Calculated properties

Crystal	Symmetry	Case	Functional	Remark	Result
α-quartz SiO2	P3221	B on Si's site next to Ga on Si's site, charge -1, spin 1/2, about C1 symmetry, nucleus: Si with 4 O at 1.60 to 1.63 Å, 3.17 Å from the atom with the most spin	r²SCAN on HSE06 geometries	-	net spin on the atom (in its Voronoi cell) -0.001 electrons
elemental silicon-I	-	Ga_Si–C_i complex, charge 0, spin 1/2, about C2v symmetry, nucleus: Si with 4 Si at 2.35 to 2.36 Å, 8.95 Å from the atom with the most spin, mean of 4 alike	HSE	-	net spin on the atom (in its Voronoi cell) 0.003 electrons
4H-carborundum	P63mc	Cl_C center, 4H polytype, charge +2, spin 1/2, on the hexagonal site of C, about Cs symmetry, nucleus: C with 4 Si at 1.83 to 1.91 Å, 1.83 Å from the atom with the most spin	r²SCAN on HSE06 geometries	-	net spin on the atom (in its Voronoi cell) 0.027 electrons
beta-Si3N4	P63/m	Ti on Si's site next to a vacancy of N, charge -2, spin 1/2, on the N site with 3 Si at a mean 1.74 Å, about Cs symmetry, nucleus: Si with 4 N at 1.67 to 1.75 Å, 2.99 Å from the atom with the most spin, mean of 2 alike	r²SCAN on HSE06 geometries	-	net spin on the atom (in its Voronoi cell) 0.003 electrons
monoclinic hafnium dioxide	-	V_O–V_O complex, charge +1, spin 1/2, on the O site with 4 Hf at a mean 2.20 Å and the O site with 3 Hf at a mean 2.08 Å, about C1 symmetry, nucleus: Hf with 7 O at 2.04 to 2.25 Å, 3.39 Å from the atom with the most spin	r²SCAN on HSE06 geometries	-	net spin on the atom (in its Voronoi cell) 0.005 electrons
cubic yttrium(III) oxide	-	V_Y center, charge -2, spin 1/2, on the Y site with 6 O at a mean 2.28 Å, about C1 symmetry, nucleus: Y with 6 O at 2.24 to 2.30 Å, 4.37 Å from the atom with the most spin	DD-PBE0 on HSE06 geometries	this charge is never the stable one	net spin on the atom (in its Voronoi cell) 0.001 electrons
indium gallium zinc oxide	P2/m	Cr_Ga center, Ga and Zn ordered in rows, charge +1, spin 1, about Cs symmetry, nucleus: In with 6 O at 2.14 to 2.23 Å, 3.61 Å from the atom with the most spin, mean of 2 alike	PBEsol on HSE06 geometries	-	net spin on the atom (in its Voronoi cell) 0.005 electrons
zinc-blende Si0.5Ge0.5	F-43m	H_i–O_i complex, an ordered alloy, charge 0, spin 1/2, about Cs symmetry, nucleus: Ge with 4 Si at 2.40 Å, 3.85 Å from the atom with the most spin	PBEsol on HSE06 geometries	this charge is never the stable one	net spin on the atom (in its Voronoi cell) 0.044 electrons
alpha-Al2O3	R-3c	Zr on Al's site, charge 0, spin 1/2, about C1 symmetry, nucleus: Zr with 6 O at 1.99 to 2.19 Å, part of the defect and with the most spin	r²SCAN on HSE06 geometries	-	net spin on the atom (in its Voronoi cell) 0.697 electrons
ordered Hf0.5Zr0.5O2	Pc	Al_Hf–V_O complex, polar orthorhombic phase, Hf and Zr in alternate (001) planes, charge 0, spin 1/2, on the O site with 2 Hf and 2 Zr at a mean 2.19 Å, about C1 symmetry, nucleus: Hf with 6 O at 2.03 to 2.21 Å, with the most spin	PBEsol on HSE06 geometries	-	net spin on the atom (in its Voronoi cell) 0.251 electrons
β-gallia	-	F_O–V_Ga complex, charge +1, spin 3/2, on the Ga site with 4 O at a mean 1.84 Å and the O site with 3 Ga at a mean 1.91 Å, about Cs symmetry, nucleus: F with 2 Ga at 1.96 Å, part of the defect, 3.06 Å from the atom with the most spin	PBEsol on HSE06 geometries	the ground state is unsure	net spin on the atom (in its Voronoi cell) 0.003 electrons
cubic gallium(III) arsenide	-	H_i center, charge 0, spin 1/2, about C3v symmetry, nucleus: Ga with 4 As at 2.44 to 2.46 Å, 5.86 Å from the atom with the most spin, mean of 3 alike	HSE	this charge is never the stable one	net spin on the atom (in its Voronoi cell) 0.013 electrons; net s spin on the atom (in its PAW sphere) 0.006 electrons; net p spin on the atom (in its PAW sphere) 0.007 electrons
rutile stannic oxide	P42/mnm	Fe_Sn center, charge -1, spin 5/2, about D2h symmetry, nucleus: Sn with 6 O at 2.03 to 2.08 Å, 3.69 Å from the atom with the most spin, mean of 8 alike	DD-PBE0 on HSE06 geometries	-	net spin on the atom (in its Voronoi cell) 0.003 electrons